{"formula": "Zr5Rh3", "sg": "P63/mcm", "xc": "r2SCAN", "wavelength of the reflectance dip [nm]": 460, "reflectance R(λ_dip) [%]": 50}
{"formula": "MnRh5S", "sg": "P4/mmm", "xc": "r2SCAN", "wavelength of the reflectance dip [nm]": 510, "reflectance R(λ_dip) [%]": 57}
{"formula": "NdPt4Ge12", "sg": "Im-3", "xc": "r2SCAN", "wavelength of the reflectance dip [nm]": 560, "reflectance R(λ_dip) [%]": 44}
{"formula": "Sr2Au4GeSb3", "sg": "P-4m2, tetragonal", "xc": "r2SCAN+rVV10", "wavelength of the reflectance dip [nm]": 420, "reflectance R(λ_dip) [%]": 44}
{"formula": "ScMg2Cu", "sg": "Cmcm, orthorhombic", "xc": "r2SCAN", "wavelength of the reflectance dip [nm]": 390, "reflectance R(λ_dip) [%]": 36}
{"formula": "Zr4CuAg", "sg": "P4/mmm, tetragonal", "xc": "r2SCAN", "wavelength of the reflectance dip [nm]": 560, "reflectance R(λ_dip) [%]": 56}
{"formula": "LaCoRuSi2", "sg": "I-4m2", "xc": "r2SCAN", "wavelength of the reflectance dip [nm]": 540, "reflectance R(λ_dip) [%]": 41}
{"formula": "Heusler Co2HfSn", "xc": "r2SCAN", "wavelength of the reflectance dip [nm]": 520, "reflectance R(λ_dip) [%]": 45}
{"formula": "V2Au3", "sg": "P4/nmm, tetragonal", "xc": "r2SCAN", "wavelength of the reflectance dip [nm]": 720, "reflectance R(λ_dip) [%]": 47}
{"formula": "PtTlH4", "sg": "C2/c, monoclinic", "xc": "r2SCAN", "wavelength of the reflectance dip [nm]": 560, "reflectance R(λ_dip) [%]": 21}
{"formula": "ZrTa2B6", "sg": "P6/mmm, hexagonal", "xc": "r2SCAN", "wavelength of the reflectance dip [nm]": 390, "reflectance R(λ_dip) [%]": 37}
{"formula": "LaScPt2Zn", "sg": "I-4m2, tetragonal", "xc": "r2SCAN", "wavelength of the reflectance dip [nm]": 480, "reflectance R(λ_dip) [%]": 32}
{"formula": "MoRh2Al8", "sg": "Immm, orthorhombic", "xc": "r2SCAN", "wavelength of the reflectance dip [nm]": 580, "reflectance R(λ_dip) [%]": 43}
{"formula": "LaIr2Zn4", "sg": "P42/mnm, tetragonal", "xc": "r2SCAN", "wavelength of the reflectance dip [nm]": 650, "reflectance R(λ_dip) [%]": 56}
{"formula": "Rh6IrPd", "sg": "P4/mmm, tetragonal", "xc": "r2SCAN", "wavelength of the reflectance dip [nm]": 400, "reflectance R(λ_dip) [%]": 74}
{"formula": "ZrV2Mn3", "sg": "P4/mmm, tetragonal", "xc": "r2SCAN", "wavelength of the reflectance dip [nm]": 480, "reflectance R(λ_dip) [%]": 48}
{"formula": "YIr3Al2", "sg": "P6/mmm, hexagonal", "xc": "r2SCAN", "wavelength of the reflectance dip [nm]": 650, "reflectance R(λ_dip) [%]": 56}
{"formula": "Mg2NiIr3Si4", "sg": "P-4m2", "xc": "r2SCAN", "wavelength of the reflectance dip [nm]": 630, "reflectance R(λ_dip) [%]": 56}
{"formula": "L21 NdAg2In", "xc": "r2SCAN", "wavelength of the reflectance dip [nm]": 420, "reflectance R(λ_dip) [%]": 45}
{"formula": "IrIn3Sn", "sg": "C2/m, monoclinic", "xc": "r2SCAN", "wavelength of the reflectance dip [nm]": 430, "reflectance R(λ_dip) [%]": 55}
{"formula": "Zr2FeCu", "sg": "Fm-3m, cubic", "xc": "r2SCAN", "wavelength of the reflectance dip [nm]": 480, "reflectance R(λ_dip) [%]": 44}
{"formula": "LaMgCu2Al", "sg": "I-4m2, tetragonal", "xc": "r2SCAN", "wavelength of the reflectance dip [nm]": 420, "reflectance R(λ_dip) [%]": 45}
{"formula": "Sr2Nb2O5N", "sg": "P4/mmm, tetragonal", "xc": "r2SCAN", "wavelength of the reflectance dip [nm]": 660, "reflectance R(λ_dip) [%]": 4}
{"formula": "Y2Cu3Au", "sg": "Imm2, orthorhombic", "xc": "r2SCAN", "wavelength of the reflectance dip [nm]": 390, "reflectance R(λ_dip) [%]": 39}